Formula & Symmetry & Functional & Wavenumber ν̃ of the most intense IR line [cm^-1] & Integrated molar absorption coefficient of the strongest IR band [km/mol] & sum of IR intensities [km/mol] & Highest polar LO phonon frequency [cm^-1] \\
\hline
orthorhombic Co$_3$F$_8$Zn & C222 & r²SCAN+U and HSE06 & 354 & 740 & 2465 & 512 \\
PbFCl-type CaClH & P4/nmm & DFT (r2SCAN) & 817 & 1878 & 3050 & 1155 \\
Sr7Mn4O13 & P21/c & r²SCAN+U and HSE06 & 470 & 2299 & 16013 & 770 \\
Cs2ZrF6 & P-3m1 & DFT (r2SCAN) & 491 & 1169 & 2268 & 567 \\
YScO2Te & P21/m & DFT (r2SCAN) & 342 & 1273 & 4752 & 603 \\
monoclinic CH$_3$N$_4$NaO$_2$ & P2$_1$/c & r²SCAN+rVV10 and r²SCAN & 2910 & 2765 & 8406 & 3692 \\
monoclinic F$_5$NiSr & C2/c & r²SCAN+U and HSE06 & 639 & 515 & 1721 & 718 \\
trigonal BaFeO$_6$Te & P312 & r²SCAN+U and HSE06 & 464 & 3308 & 6468 & 697 \\
CsFe3(SeO3)2F6 & P-3m1 & r²SCAN+U and HSE06 & 672 & 4417 & 10776 & 840 \\
triclinic BNdO$_3$ & P-1 & DFT (r2SCAN) & 1326 & 1156 & 4580 & 1449 \\
SrCu2(BO3)2 & I-42m & r²SCAN and HSE06 & 1332 & 3527 & 7100 & 1424 \\
monoclinic BaF$_4$ & P2$_1$/m & DFT (r2SCAN) & 199 & 753 & 1596 & 566 \\